First-principles data

HSE03 run on gadolinium niobate (P2/c), (001)-oriented surface, 10.6 Å thick film finished: highest spin magnetic moment among all atomic sites = 6.948 μ_B